polar Pca2₁ Hf0.5Zr0.5O2 containing Er on 12.5% of cation sites together with compensating O-site vacancies on 3.12% of O sites, mechanically free, single Hf14Zr14Er4O62 SQS, monodomain, long axis as 1, polarization as 3, sign of P taken from the fluorite reference
functional: DFT-HSE06
remark: not checked against measurements
elastic constant C44: 76 GPa
elastic constant C55: 57 GPa
elastic constant C66: 97 GPa

Si-alloyed polar Pca2₁ HfO2 with Si on 6.25% of cation sites, mechanically free, single Hf30Si2O64 SQS, monodomain, long axis as 1, polarization as 3, sign of P taken from the fluorite reference
functional: r²SCAN+rVV10
remark: not checked against measurements
elastic constant C44: 88 GPa
elastic constant C55: 50 GPa
elastic constant C66: 107 GPa

polar o-ZrO2 co-doped on the cation sublattice with Lu (12.5%) and Ta (12.5%), mechanically free, single Zr24Lu4Ta4O64 SQS, monodomain, long axis as 1, polarization as 3, sign of P taken from the fluorite reference
functional: DFT-r2SCAN
remark: not checked against measurements
elastic constant C44: 84 GPa
elastic constant C55: 78 GPa
elastic constant C66: 117 GPa

polar orthorhombic (Pca21) Hf0.25Zr0.75O2 with Ca on 3.12% of the cation sites and compensating vacancies on 1.56% of the O sites, stress-free, one quasi-random Zr24Hf7CaO63 cell, single domain, axis 1 the long one and 3 along the polarization as counted from fluorite
functional: DFT (LDA)
remark: not checked against measurements
elastic constant C44: 84 GPa
elastic constant C55: 86 GPa
elastic constant C66: 120 GPa